At the HSE06 level, an O vacancy with added H near the interface of amorphous La2O3 on amorphous HfO2 (0.5 Å into the amorphous HfO2 from interface 1) (remark: one site in one model; this method missed its lab check) shows an isotropic Hf-177 hyperfine coupling of the atom with the most spin (charge state 0) of 6.8 MHz.
At the HSE06 level, V_O + H near the interface of o-HfO2(100) on amorphous SiO2 (0.7 Å into the orthorhombic HfO2 from interface 1) (remark: one site in one model; the passivant doesn't stay bonded at the defect; its depth differs with its charge; this method missed its lab check) shows an isotropic Hf-177 hyperfine coupling of the atom with the most spin (charge state +2) of 282.0 MHz.